{"formula": "SrLa2Pt2", "sg": "P4/mbm", "xc": "DFT (r2SCAN)", "density of states at the Fermi energy including spin-orbit interaction [per eV per atom]": 0.82}
{"formula": "tetragonal Ba2Ga3Pd4Zn", "sg": "P-4m2, no. 115", "xc": "DFT (r2SCAN)", "remark": "metallic, and in good metals electrons carry most of the heat", "B/G ratio": 3.89, "longitudinal speed of sound [km s⁻¹]": 3.63, "speed of sound (transverse waves) [km s⁻¹]": 1.59, "Debye sound velocity v_D [km s⁻¹]": 1.80, "Debye characteristic temperature [K]": 193, "κ_L,min [W/m·K]": 0.50}
{"formula": "monoclinic BiS2Sc", "sg": "P2/c, no. 13", "xc": "r2SCAN+rVV10", "barycentre of the filled part of the S 3p band referenced to the Fermi energy [eV]": -3.29}
{"formula": "monoclinic Bi2O5Ru", "sg": "P21/c, no. 14", "xc": "DFT (r2SCAN)", "mean Bader effective charge Q_B of Bi [e]": 1.92, "mean Bader effective charge Q_B of Ru [e]": 1.87, "mean Bader effective charge Q_B of O [e]": -1.14}
{"formula": "hexagonal Ca3Sb3Sr2", "sg": "P63/mcm, no. 193", "xc": "r2SCAN+rVV10", "average volume per atom [Å³ per atom]": 33.3}
{"formula": "orthorhombic magnesium hydroxide fluoride", "sg": "Pnma, no. 62", "xc": "DFT (r2SCAN)", "bulk modulus B [GPa]": 75}
{"formula": "Ba5Ru2O9Br2", "sg": "P63/mmc", "xc": "DFT (r2SCAN)", "ab-plane effective electron mass [m_0]": 2.6}
{"formula": "monoclinic plumbic oxide", "sg": "P21/m, no. 11", "xc": "r2SCAN+rVV10", "B/G ratio": 1.84, "longitudinal speed of sound [km s⁻¹]": 2.43, "speed of sound (transverse waves) [km s⁻¹]": 1.36, "Debye sound velocity v_D [km s⁻¹]": 1.52, "Debye characteristic temperature [K]": 176, "κ_L,min [W/m·K]": 0.44}
{"formula": "monoclinic Se4VZr2", "sg": "C2/m, no. 12", "xc": "hybrid DFT (HSE06)", "calculated band gap [eV]": 0.00}
{"formula": "tetragonal BaFe2Se4", "sg": "I4/m, no. 87", "xc": "DFT (r2SCAN)", "electron density-of-states effective mass [m_0]": 6.4, "N_c at 300 K [per cm³]": 4.1e+20, "E(next same-spin CB) − E(lowest CB) [eV]": 0.06, "effective mass of a hole (m*_h) [m_0]": 1.5, "m_h* (DOS) [m_0]": 6.1, "effective valence band density of states (300 K) [per cm³]": 3.8e+20}
{"formula": "Sr2PdCu3Sb4", "sg": "P-4m2", "case": "121Sb Mössbauer spectrum", "xc": "DFT (r2SCAN)", "site-averaged isomer shift δ_IS (rel. to InSb) [mm/s]": 0.15}
{"formula": "tetragonal BaGaRhZn2", "sg": "P4/mmm, no. 123", "xc": "DFT (r2SCAN)", "ε_2 at 0.5 eV excluding the intraband (Drude) term": 4.6, "ε_2 at 0.75 eV excluding the intraband (Drude) term": 6.3, "ε_2 at 1 eV excluding the intraband (Drude) term": 8.4, "ε_2 at 1.25 eV excluding the intraband (Drude) term": 8.3, "ε_2 at 1.5 eV excluding the intraband (Drude) term": 6.6, "ε_2 at 2 eV excluding the intraband (Drude) term": 13}
{"formula": "SrPtSn", "sg": "P-62m", "xc": "DFT (r2SCAN)", "ε_2 at 3 eV excluding the intraband (Drude) term": 12, "ε_2 at 5 eV excluding the intraband (Drude) term": 7.0}
{"formula": "monoclinic Co2Hf2Zr3", "sg": "C2/m, no. 12", "xc": "DFT (r2SCAN)", "remark": "metallic, and in good metals electrons carry most of the heat", "B/G ratio": 2.72, "longitudinal speed of sound [km s⁻¹]": 4.21, "speed of sound (transverse waves) [km s⁻¹]": 2.09, "Debye sound velocity v_D [km s⁻¹]": 2.35, "Debye characteristic temperature [K]": 261, "κ_L,min [W/m·K]": 0.65}
{"formula": "monoclinic CoF5Ga", "sg": "C2/c, no. 15", "xc": "r2SCAN+U", "hole effective mass at 2° from the a axis [m_0]": 39}
{"formula": "orthorhombic AlBa3Sn2", "sg": "Pnma, no. 62", "xc": "DFT (r2SCAN)", "average volume per atom [Å³ per atom]": 39.5}